Ga in place of Si at the interface of ZrSi(001) on Si(111), 1.95×10¹⁴ per cm² by DFT (r2SCAN) (remark: an idealized interface; this method failed its lab check) -> n-type SBH 0.58 eV, p-type Schottky barrier height 0.20 eV